compound  symmetry  system  functional  remark  result
4H-silicon carbide  P6<sub>3</sub>mc  interstitial N (N<sub>i</sub>), 4H polytype, charge +1, C1 but nearly Cs symmetry, local vibrational mode: the highest of 3, mainly a stretch of C-N  PBEsol at r2SCAN's lattice  -  mode frequency (harmonic) 1404 1/cm
Ge(110) surface with all other sites capped by H  -  band of the bend of SiH bonded to two Cl and Ge (the higher in wavenumber of 2 such; one mode per cell) at the reacting site after the step SiH2Cl2(g) → SiHCl2* + H* (at two bonded surface atoms (bare Ge and bare Ge)), slab model with a cell area of 1.4 nm²  r2SCAN+rVV10  the product may have lower forms  harmonic normal-mode frequency 790 1/cm; harmonic vibrational frequency upon H-to-D isotopic substitution 584 1/cm
otherwise clean Si(001)-(2×1) surface  -  band of the Ge-H stretch of GeH bonded to three Si (one mode per cell) at the reacting site before the step Cl* + H* → HCl(g) (at neighbouring atoms of two dimers in one row (Ge-Cl and Ge-H)), slab model with a cell area of 2.4 nm²  GGA-PBEsol  -  harmonic normal-mode frequency 2038 1/cm
wurtzite gallium nitride  -  interstitial H neighboring substitutional O on the N site (H<sub>i</sub>–O<sub>N</sub>), charge 0, Cs symmetry, local vibrational mode: the 2nd highest of 4  HSE06 at r2SCAN's lattice  -  mode frequency (harmonic) 1275 1/cm
hydroxylated α-Al<sub>2</sub>O<sub>3</sub>(0001) surface with 15.3 bridging OH groups per nm²  -  gain peak (mostly the O-C stretch of CH3 bonded to O; the higher in wavenumber of 2 such) in the infrared difference spectrum (after less before, reacting groups only, field normal to the surface, 20 cm-1 line width) of the step O-H* + Hf(OMe)4 → O-Hf(OMe)3* + MeOH, slab model with a cell area of 1.4 nm²  r2SCAN+rVV10  such values missed their lab check in r2SCAN+rVV10; the product may have lower forms  harmonic normal-mode frequency 1192 1/cm
α-cristobalite SiO2(101) with 4.9 single silanols per nm²  -  band of the Mo-O stretch of O bonded to Mo and Si (mixed with the Si-O stretch of O bonded to Mo and Si; one mode per cell) at the reacting site after the step O-MoCl4* + NH3 → O-MoCl3(NH2)* + HCl (earlier: MoCl5 binds at O-H and loses Cl as HCl), 1.6 nm² cell  GGA-PBEsol  such values missed their lab check in r2SCAN+rVV10; the product may have lower forms  harmonic normal-mode frequency 975 1/cm
AlN(10-10), with one NH2 on each top Al and one H on each top N  -  band of the symmetric N-H stretch of NH2 bonded to Al and Hf (one mode per cell) at the reacting site after the step N-H* + HfCl4 → N-HfCl3* + HCl, 0.9 nm² cell  rev-vdW-DF2  the product may have lower forms  harmonic normal-mode frequency 3296 1/cm
zincite (zinc oxide)  -  substitutional F on the O site neighboring substitutional Cu on the Zn site (F<sub>O</sub>–Cu<sub>Zn</sub>), charge +1, Cs symmetry, local vibrational mode: the highest of 2, in a phonon gap  PBEsol at r2SCAN's lattice  its lab check passed, but had no case like this  mode frequency (harmonic) 284 1/cm